First-principles data

transition-state theory on HSE06-D3(BJ)//r2SCAN+rVV10 run on a-SiO2 with a surface OH coverage of 4.1 per nm², reaction O-H* + HfCp(NMe2)3 → O-Hf(C5H5)(NMe2)2* + HNMe2 (HfCp(NMe2)3 = (cyclopentadienyl)tris(dimethylamido)hafnium) at a full inhibitor layer of 1,2,4-triazole (bound by triazole + OH* → C2H2N3* + H2O; 3.4 per nm²), less one molecule per cell,, 1.45 nm² surface unit cell, gas-phase pressure of 10 Pa (remark: not checked against measurements; from a constrained structure, not a true saddle; one patch of a glass that a learned potential made; the slab has a lower form; with estimated vibrations) finished: Arrhenius activation energy at 250 °C, relative to the adsorbed state = 0.63 eV, log k (base 10, k in s⁻¹) for the surface reaction from the adsorbed state at 250 °C = 4.1, log10 of the backward rate constant (s⁻¹) at 250 °C = 1.1, log10 of the reaction probability per surface collision at 250 °C = -6.6
transition-state theory on r2SCAN+rVV10 run on amorphous Si3N4 with 4.3 NH2 and 4.3 NH per nm², reaction [C5H7O2]* + RuCpEt(CO)2 → [C5H7O2]Ru(C5H5)Et(CO)* + CO (RuCpEt(CO)2 = dicarbonyl(cyclopentadienyl)(ethyl)ruthenium) at a full inhibitor layer of acetylacetone (enol) (bound by Hacac + NH2* → C5H7O2* + NH3; 3.4 per nm²), 1.16 nm² cell, gas at 10 Pa (remark: not checked against measurements; an unconfirmed saddle; its edge-sharing tetrahedra may be unusually reactive; one patch of a glass that a learned potential made; the slab has a lower form; with estimated vibrations) finished: Arrhenius activation energy at 250 °C, relative to the adsorbed state = 2.22 eV, log10 of the attempt frequency for reaction from the adsorbed state in s⁻¹ at 250 °C = 11.4, log k (base 10, k in s⁻¹) for the surface reaction from the adsorbed state at 250 °C = -10.1, log10 of the backward rate constant (s⁻¹) at 250 °C = 9.2, log10 of the reaction probability per surface collision at 250 °C = -22.7